compound & symmetry & system & functional & remark & result & observed \\
\hline
CaSiO3 & Cmcm & - & HSE06 & - & hole effective mass (harmonic mean over directions) 1.058 m_0; polycrystalline shear modulus in the Voigt-Reuss-Hill approximation 149.8 GPa; polycrystalline Young's modulus (Hill) 363.2 GPa; VRH Poisson's ratio 0.212; aggregate compressional wave velocity VP 9.955 km s⁻¹; vt (polycrystal) 6.016 km s⁻¹ & CaSiO3 (wollastonite, P-1): longitudinal speed of sound 7.48 km/s, transverse speed of sound 4.26 km/s \\
Ga3AlSeTe5 & Cm & - & GAM & - & hole effective mass (harmonic mean over directions) 0.742 m_0 & - \\
CsRb₂Au₃SbAs & R3m, no. 160 & - & r2SCAN+D3(BJ) & - & hole effective mass (harmonic mean over directions) 0.570 m_0 & - \\
YBiNb2O8 & I-4 & - & PBEsol & - & hole effective mass (harmonic mean over directions) 1.594 m_0; mixing energy relative to BiNbO₄ and YNbO₄ in the I41/a structure 4.546 meV/atom & - \\
Cs₂TlAs & P2₁/m, no. 11 & - & TASK & doubtful & hole effective mass (harmonic mean over directions) 0.918 m_0 & - \\
Zn12SiGe5O24 & P1 & - & r2SCAN & doubtful & hole effective mass (harmonic mean over directions) 3.271 m_0 & - \\
In₃AlGa₂Sb₆ & P31m, no. 157 & - & mBJ & - & hole effective mass (harmonic mean over directions) 0.110 m_0 & - \\
tetragonal H₄NBr & - & two-dimensional (2D) nanosheet, 1L & mBEEF & - & hole effective mass (harmonic mean over directions) 6.652 m_0 & - \\